{"formula": "CaLa2Mg", "sg": "P4mm", "xc": "r2SCAN", "plasma frequency [eV]": 2.71, "rms Fermi velocity [×10⁵ m/s]": 3.15, "resistivity times mean free path [×10⁻¹⁶ Ω m²]": 22.5, "lowest plasma frequency [eV]": 2.67, "highest plasma frequency [eV]": 2.79, "resistivity times mean free path along best axis [×10⁻¹⁶ Ω m²]": 22.2}
{"formula": "Ti5Ta2Rh", "sg": "Fmm2", "xc": "r2SCAN", "plasma frequency [eV]": 4.27, "rms Fermi velocity [×10⁵ m/s]": 2.96, "resistivity times mean free path [×10⁻¹⁶ Ω m²]": 9.11, "lowest plasma frequency [eV]": 4.01, "highest plasma frequency [eV]": 4.43, "resistivity times mean free path along best axis [×10⁻¹⁶ Ω m²]": 8.72}
{"formula": "CaPd2Al3", "sg": "P6/mmm", "xc": "r2SCAN", "plasma frequency [eV]": 4.20, "rms Fermi velocity [×10⁵ m/s]": 5.71, "resistivity times mean free path [×10⁻¹⁶ Ω m²]": 17.9, "lowest plasma frequency [eV]": 3.49, "highest plasma frequency [eV]": 5.36, "resistivity times mean free path along best axis [×10⁻¹⁶ Ω m²]": 12.9}
{"formula": "simple cubic elemental bismuth", "xc": "r2SCAN+rVV10", "plasma frequency [eV]": 12.01, "rms Fermi velocity [×10⁵ m/s]": 18.8, "resistivity times mean free path [×10⁻¹⁶ Ω m²]": 6.58}
{"formula": "La6RhIr2Au", "sg": "R3", "xc": "r2SCAN", "plasma frequency [eV]": 1.84, "rms Fermi velocity [×10⁵ m/s]": 2.51, "resistivity times mean free path [×10⁻¹⁶ Ω m²]": 38.9, "lowest plasma frequency [eV]": 1.82, "highest plasma frequency [eV]": 1.88, "resistivity times mean free path along best axis [×10⁻¹⁶ Ω m²]": 38.9}
{"formula": "Ca3Al2Ge3", "sg": "Cmcm", "xc": "r2SCAN", "plasma frequency [eV]": 0.47, "rms Fermi velocity [×10⁵ m/s]": 2.33, "resistivity times mean free path [×10⁻¹⁶ Ω m²]": 582, "lowest plasma frequency [eV]": 0.38, "highest plasma frequency [eV]": 0.59, "resistivity times mean free path along best axis [×10⁻¹⁶ Ω m²]": 360}
{"formula": "BaCu4SbAs2", "sg": "P4/mmm", "xc": "r2SCAN", "plasma frequency [eV]": 4.14, "rms Fermi velocity [×10⁵ m/s]": 6.25, "resistivity times mean free path [×10⁻¹⁶ Ω m²]": 18.6, "lowest plasma frequency [eV]": 2.76, "highest plasma frequency [eV]": 4.68, "resistivity times mean free path along best axis [×10⁻¹⁶ Ω m²]": 14.7}
{"formula": "SrPd4Si4", "sg": "I4/m", "xc": "r2SCAN", "plasma frequency [eV]": 2.44, "rms Fermi velocity [×10⁵ m/s]": 5.17, "resistivity times mean free path [×10⁻¹⁶ Ω m²]": 47.8, "lowest plasma frequency [eV]": 2.12, "highest plasma frequency [eV]": 2.98, "resistivity times mean free path along best axis [×10⁻¹⁶ Ω m²]": 34.3}
{"formula": "YPt2Cu2", "sg": "I4/mmm", "xc": "r2SCAN", "plasma frequency [eV]": 4.34, "rms Fermi velocity [×10⁵ m/s]": 6.61, "resistivity times mean free path [×10⁻¹⁶ Ω m²]": 18.9, "lowest plasma frequency [eV]": 3.64, "highest plasma frequency [eV]": 4.65, "resistivity times mean free path along best axis [×10⁻¹⁶ Ω m²]": 17.5}
{"formula": "Ag2MnAsSe4", "sg": "I-4", "xc": "r2SCAN+rVV10", "plasma frequency [eV]": 0.59, "rms Fermi velocity [×10⁵ m/s]": 2.22, "resistivity times mean free path [×10⁻¹⁶ Ω m²]": 349, "lowest plasma frequency [eV]": 0.52, "highest plasma frequency [eV]": 0.61, "resistivity times mean free path along best axis [×10⁻¹⁶ Ω m²]": 324}
{"formula": "Pt2RhGe", "sg": "P4/mmm", "xc": "r2SCAN", "plasma frequency [eV]": 3.67, "rms Fermi velocity [×10⁵ m/s]": 3.59, "resistivity times mean free path [×10⁻¹⁶ Ω m²]": 13.9, "lowest plasma frequency [eV]": 3.54, "highest plasma frequency [eV]": 3.92, "resistivity times mean free path along best axis [×10⁻¹⁶ Ω m²]": 12.2}
{"formula": "Sc2Sn", "sg": "Pnma", "xc": "r2SCAN", "plasma frequency [eV]": 1.81, "rms Fermi velocity [×10⁵ m/s]": 2.00, "resistivity times mean free path [×10⁻¹⁶ Ω m²]": 33.0, "lowest plasma frequency [eV]": 1.22, "highest plasma frequency [eV]": 2.14, "resistivity times mean free path along best axis [×10⁻¹⁶ Ω m²]": 24.6}
{"formula": "Ta5Mn", "sg": "C2/m", "xc": "r2SCAN", "plasma frequency [eV]": 5.81, "rms Fermi velocity [×10⁵ m/s]": 4.86, "resistivity times mean free path [×10⁻¹⁶ Ω m²]": 7.55, "lowest plasma frequency [eV]": 4.36, "highest plasma frequency [eV]": 6.63, "resistivity times mean free path along best axis [×10⁻¹⁶ Ω m²]": 5.72}
{"formula": "Ca2NpIr3", "sg": "R-3m", "xc": "r2SCAN", "plasma frequency [eV]": 3.01, "rms Fermi velocity [×10⁵ m/s]": 2.98, "resistivity times mean free path [×10⁻¹⁶ Ω m²]": 18.7, "lowest plasma frequency [eV]": 2.76, "highest plasma frequency [eV]": 3.45, "resistivity times mean free path along best axis [×10⁻¹⁶ Ω m²]": 14.3}
{"formula": "ZrTi2Ni2Pd2As4", "sg": "Pm", "xc": "r2SCAN", "plasma frequency [eV]": 0.92, "rms Fermi velocity [×10⁵ m/s]": 1.98, "resistivity times mean free path [×10⁻¹⁶ Ω m²]": 125, "lowest plasma frequency [eV]": 0.68, "highest plasma frequency [eV]": 1.11, "resistivity times mean free path along best axis [×10⁻¹⁶ Ω m²]": 90.6}
{"formula": "ScNb3Mn8", "sg": "Cm", "xc": "r2SCAN", "plasma frequency [eV]": 1.53, "rms Fermi velocity [×10⁵ m/s]": 1.35, "resistivity times mean free path [×10⁻¹⁶ Ω m²]": 31.0, "lowest plasma frequency [eV]": 1.06, "highest plasma frequency [eV]": 1.89, "resistivity times mean free path along best axis [×10⁻¹⁶ Ω m²]": 21.8}